Calculated properties

regular O atom (as a self-trapping site) near the interface of amorphous Al2O3 on amorphous InGa3Zn2O8, 0.1 Å into the amorphous InGa3Zn2O8 from interface 1, at a site bonded to 1 Al + 1 Ga, Fermi level at the VBM of amorphous InGa3Zn2O8 by r2SCAN (remark: one site in one model; not checked against measurements) -> E_form in charge state q = 0, referenced to the as-built neutral configuration 0.00 eV
regular Hf atom (as a self-trapping site) near the interface of HfO2/SiO2 on Si(001) (model 2), 5.0 Å into the amorphous HfO2 from interface 2, the first interface of SiO2 with HfO2, at a site bonded to 6 O, Fermi level at the VBM of Si by r2SCAN (remark: one site in one model; not checked against measurements) -> E_form in charge state q = 0, referenced to the as-built neutral configuration 0.00 eV